Calculated properties

Q: What does r2SCAN meta-GGA give for Al$_2$SiO$_5$ (C2/m)?
A: The E$_{form}$ is -3.00 eV/atom.
As measured, Al2SiO5 (phase not stated) has a formation enthalpy of -619.5 kcal/mol (298 K).

Task: estimate the r2SCAN meta-GGA result for CeVSe$_3$ (Cmcm).
Answer: E$_{form}$ -1.59 eV/atom

Q: What does r2SCAN+rVV10 give for Ru$_2$P$_2$Se (Pmn2$_1$)?
A: The E$_{form}$ is -0.56 eV/atom.

Q: What does r2SCAN+rVV10 give for Ag$_2$Zn$_2$S$_3$ (F222)?
A: The E$_{form}$ is -0.49 eV/atom.

Task: estimate the r2SCAN meta-GGA result for Al$_2$C (P2$_1$/m).
Answer: E$_{form}$ -0.12 eV/atom

Task: estimate the r2SCAN meta-GGA result for CuAlSn$_2$ (Imm2).
Answer: E$_{form}$ 0.14 eV/atom

Task: estimate the r2SCAN+rVV10 result for CuPtSe2 (P3m1).
Answer: E$_{form}$ -0.07 eV/atom

Task: estimate the r2SCAN+rVV10 result for Al$_2$Sn$_2$O$_5$ (I4/mmm).
Answer: E$_{form}$ -2.35 eV/atom

Q: What does r2SCAN meta-GGA give for Ti$_2$RuSi (Cmc2$_1$)?
A: The E$_{form}$ is -0.65 eV/atom.

Task: estimate the HSE06+D3 result for KCu$_4$AsTe (R3m).
Answer: E$_{form}$ -0.27 eV/atom

Q: What does r2SCAN meta-GGA give for ScSi$_3$ (Pmma)?
A: The E$_{form}$ is -0.39 eV/atom.

Q: What does r2SCAN meta-GGA give for Ni$_{11}$Ir (P4/nmm)?
A: The E$_{form}$ is 0.04 eV/atom.

Q: What does r2SCAN meta-GGA give for Li3O (Pmmn) (no spin)?
A: The E$_{form}$ is -1.47 eV/atom.

Q: What does r2SCAN+U give for Mn$_3$FeV$_2$F$_{12}$ (P2)?
A: The E$_{form}$ is -2.86 eV/atom.

Q: What does r2SCAN meta-GGA give for Sc$_3$Cu$_5$ (C2/c) (non-spin-polarized)?
A: The E$_{form}$ is -0.24 eV/atom.

Q: What does r2SCAN meta-GGA give for SrPdSc$_2$O$_6$ (P2$_1$/c)?
A: The E$_{form}$ is -2.71 eV/atom.

Q: What does r2SCAN+rVV10 give for NiP$_2$Se$_7$ (P$\bar{1}$)?
A: The E$_{form}$ is -0.10 eV/atom.

Q: What does r2SCAN+U+rVV10 give for Co$_3$O$_2$(TeO$_3$) (P$\bar{1}$)?
A: The E$_{form}$ is -1.14 eV/atom.

Task: estimate the r2SCAN+rVV10 result for GaGe (C2/m) (no spin).
Answer: E$_{form}$ 0.07 eV/atom

Q: What does r2SCAN meta-GGA give for Cr$_5$C$_2$Se (P2$_1$)?
A: The E$_{form}$ is -0.10 eV/atom.

Q: What does r2SCAN meta-GGA give for NiInC (Pm)?
A: The E$_{form}$ is -0.08 eV/atom.

Task: estimate the HSEsol result for Cs$_2$ZnSb$_2$Te$_5$ (Pnma).
Answer: E$_{form}$ -0.60 eV/atom

Task: estimate the r2SCAN+rVV10 result for AlSnO$_2$ (P$\bar{3}$).
Answer: E$_{form}$ -2.38 eV/atom

Task: estimate the r2SCAN meta-GGA result for TlAlTe2 (I-42d).
Answer: E$_{form}$ -0.50 eV/atom

Q: What does r2SCAN meta-GGA give for LaNiB (C2/m)?
A: The E$_{form}$ is -0.26 eV/atom.

Task: estimate the r2SCAN+U result for CrOF (Pmn2$_1$).
Answer: E$_{form}$ -2.62 eV/atom

Task: estimate the r2SCAN+rVV10 result for Na$_2$PdTe$_2$ (Cmc2$_1$).
Answer: E$_{form}$ -0.78 eV/atom

Q: What does r2SCAN meta-GGA give for CsAg$_2$F$_6$ (P4/m)?
A: The E$_{form}$ is -1.68 eV/atom.

Q: What does r2SCAN meta-GGA give for Ni$_{11}$Sb (P4/nmm)?
A: The E$_{form}$ is 0.00 eV/atom.

Task: estimate the r2SCAN meta-GGA result for Mg$_2$Bi (P$\bar{3}$m1).
Answer: E$_{form}$ -0.16 eV/atom

Task: estimate the r2SCAN+rVV10 result for Ba$_2$HgAs$_2$ (Ibam).
Answer: E$_{form}$ -1.04 eV/atom

Task: estimate the r2SCAN+rVV10 result for CaSn(CO$_3$)$_2$ (P2$_1$/c).
Answer: E$_{form}$ -1.96 eV/atom